Simulation summary

Task: estimate the DFT-r2SCAN result for Al$_2$Gd(111) (Fd$\bar{3}$m).
Answer: γ$_{surf}$ 1.31 J/m^2

Q: What does DFT-r2SCAN give for AlCsAs$_2$S$_5$(01$\bar{1}$) (P1) (remark: perhaps lowered by a distortion)?
A: The γ$_{surf}$ is 0.41 J/m^2.